MgBr$_{2}$ [P$\bar{3}$m1, No. 164] by r2SCAN+rVV10 -> density 3.85 g cm⁻³, energy above the convex hull of competing phases -929 meV per atom, cohesive energy of the solid 3.30 eV atom⁻¹ [experimental value: density = 3.72 g/cm³ (trigonal), cohesive energy = 3.12 eV per atom (heats of formation)]
K3W2Co4As6 [C2/m] by r2SCAN meta-GGA -> density 6.29 g cm⁻³, energy above the convex hull of competing phases 52 meV per atom, cohesive energy of the solid 3.94 eV atom⁻¹, total density of states (TDOS) at E$_{F}$ 0.26 per eV per atom
NaClO3 [P213] by r2SCAN meta-GGA -> density 2.53 g cm⁻³, energy above the convex hull of competing phases 121 meV per atom, cohesive energy of the solid 2.91 eV atom⁻¹ [experimental value: density = 2.49 g/cm³ (cubic, single crystal, 298 K)]
PtPb [P6/mmm, No. 191] by r2SCAN meta-GGA -> density 14.18 g cm⁻³, energy above the convex hull of competing phases 225 meV per atom, cohesive energy of the solid 4.33 eV atom⁻¹, total density of states (TDOS) at E$_{F}$ 0.72 per eV per atom
Ir$_{4}$Hg$_{2}$B$_{3}$ [Amm2, No. 38] by r2SCAN+rVV10 -> density 16.67 g cm⁻³, energy above the convex hull of competing phases 91 meV per atom, cohesive energy of the solid 5.74 eV atom⁻¹, total density of states (TDOS) at E$_{F}$ 0.33 per eV per atom
Ba$_{2}$Ca(BO$_{3}$)$_{2}$ [C2/m, No. 12] by DFT (PBE) -> density 4.40 g cm⁻³, energy above the convex hull of competing phases -25 meV per atom, cohesive energy of the solid 6.21 eV atom⁻¹
hexagonal WC [P$\bar{6}$m2, No. 187] by r2SCAN meta-GGA -> density 15.61 g cm⁻³, cohesive energy of the solid 7.97 eV atom⁻¹, total density of states (TDOS) at E$_{F}$ 0.136 per eV per atom [experimental value: density = 15630 kg/m³ (298 K), cohesive energy = 376 kcal/mol]
PdBi$_{2}$ [I4/mmm, No. 139] by r2SCAN+rVV10 -> density 11.79 g cm⁻³, energy above the convex hull of competing phases 49 meV per atom, cohesive energy of the solid 3.35 eV atom⁻¹, total density of states (TDOS) at E$_{F}$ 0.42 per eV per atom [experimental value: density = 11.87 g/cm³ (β, X-ray density)]
La$_{2}$LuYO$_{6}$ [P2$_{1}$/c, No. 14] by r2SCAN meta-GGA -> density 7.08 g cm⁻³, energy above the convex hull of competing phases 9 meV per atom, cohesive energy of the solid 7.11 eV atom⁻¹
RbIn3Br4 [Pmmn] by r2SCAN+rVV10 -> density 4.68 g cm⁻³, cohesive energy of the solid 2.87 eV atom⁻¹
HAsO$_{2}$ [Cmm2, No. 35] by r2SCAN meta-GGA -> density 3.53 g cm⁻³, energy above the convex hull of competing phases 35 meV per atom, cohesive energy of the solid 3.87 eV atom⁻¹
La3Ni4Ge2Si2 [I4/mmm] by r2SCAN+rVV10 -> density 7.01 g cm⁻³, energy above the convex hull of competing phases 64 meV per atom, cohesive energy of the solid 5.28 eV atom⁻¹, total density of states (TDOS) at E$_{F}$ 0.90 per eV per atom
Ba$_{2}$Pt [R$\bar{3}$m, No. 166] by DFT (PBE) -> density 5.68 g cm⁻³, energy above the convex hull of competing phases -52 meV per atom, cohesive energy of the solid 3.77 eV atom⁻¹, total density of states (TDOS) at E$_{F}$ 0.47 per eV per atom
NaTi$_{2}$Cd$_{2}$C [P$\bar{3}$m1, No. 164] by r2SCAN meta-GGA -> density 5.54 g cm⁻³, energy above the convex hull of competing phases 54 meV per atom, cohesive energy of the solid 3.78 eV atom⁻¹, total density of states (TDOS) at E$_{F}$ 0.57 per eV per atom
Pb$_{2}$AlSbO$_{6}$ [Fm$\bar{3}$m, No. 225] by r2SCAN+rVV10 -> density 9.19 g cm⁻³, energy above the convex hull of competing phases 60 meV per atom, cohesive energy of the solid 4.90 eV atom⁻¹
CoAsS [Pmn21] by r2SCAN+rVV10 -> density 6.31 g cm⁻³, energy above the convex hull of competing phases -80 meV per atom, cohesive energy of the solid 4.23 eV atom⁻¹ [experimental value: CoAsS (cobaltite, Pca21): density = 6.33 g/cm³ (from specific gravity)]